DFT results

ωB97M-V/SMD//B3LYP-D4 gives the reaction in which H2O2 oxidises the Ge–Ge bond of the germanium model fragment GeH2(GeH3)-GeH3 in an aqueous medium (no further explicit waters, etchant at 1 mol/L, one-step oxidation) (remark: this method missed its lab check; a closed shell was kept, though an open one is lower; probably too high, as this functional overestimates saddles with a long O-O bond) an electronic energy of the transition state relative to the separated reactants (2 Ge-O bonds form, Ge-Ge breaks, O-O breaks and H transfer) of 153.7 kJ/mol.